hybrid DFT (HSE06) run on Na and B co-doped wurtzite ZnO (8.33% and 8.33% of cation sites, respectively), unstressed, disorder represented by a single Zn40Na4B4O48 quasirandom cell (remark: this method missed its lab check) finished: calculated Eg (counting any defect levels) = 2.56 eV
HSE06 on r²SCAN+rVV10 geometries run on bilayer of GaSe-type Ga2SeTe (Se-Ga-Ga-Te from the bottom) on ZrSe2 in AbC AbbA stacking, stacking written from the bottom layer up, anion sites capitalized, lattice mismatch fully accommodated by strain (remark: not checked against measurements) finished: calculated Eg = 0.69 eV
DFT (LDA) run on AlN, layered hexagonal, buckling suppressed by constraint, cation-site dopants Zn (16.7%) and Hf (16.7%), in-plane lattice fixed to that of wurtzite (0001) at -3% biaxial strain, one Al32Zn8Hf8N48 special quasirandom structure (remark: the same calculation in HSE06 missed its lab check) finished: calculated Eg (counting any defect levels) = 1.85 eV
HSE06 on r²SCAN+rVV10 geometries run on B3-type Zn0.67Mg0.33O:Ga with cation-site occupancies of 8.33% Ga and 4.17% compensating vacancies, unstressed, disorder represented by a single Zn26Mg16Ga4O48 quasirandom cell (remark: this method missed its lab check) finished: calculated Eg (counting any defect levels) = 2.79 eV
HSE06 on r²SCAN+rVV10 geometries run on layered hexagonal AlN, held flat, with Si substituted on 6.25% of cation sites and 2.08% of cation sites left vacant for charge compensation, in-plane lattice fixed to that of wurtzite (0001) at +1% biaxial strain, one Al44Si3N48 special quasirandom structure (remark: this method missed its lab check) finished: calculated Eg (counting any defect levels) = 4.61 eV
HSE06 on r²SCAN+rVV10 geometries run on Hf0.5Zr0.5O2 (polar orthorhombic, No. 29) doped with La and P on 6.25% and 6.25% of the cation sites respectively, unstressed, disorder represented by a single Hf14Zr14La2P2O64 quasirandom cell (remark: not checked against measurements; the polar phase is strongly distorted; a more distorted form of the stress-free polar phase is lower) finished: calculated Eg (counting any defect levels) = 5.31 eV
HSE06 on r²SCAN+rVV10 geometries run on B3-type ZnO:Sc with cation-site occupancies of 8.33% Sc and 4.17% compensating vacancies, unstressed, disorder represented by a single Zn42Sc4O48 quasirandom cell (remark: this method missed its lab check) finished: calculated Eg (counting any defect levels) = 2.71 eV
DFT (PBEsol) run on cubic zinc-blende AlN with 4.17% of the cations substituted by B and 4.17% by Y, unstressed, disorder represented by a single Al44B2Y2N48 quasirandom cell (remark: the same calculation in HSE06 missed its lab check) finished: calculated Eg (counting any defect levels) = 2.83 eV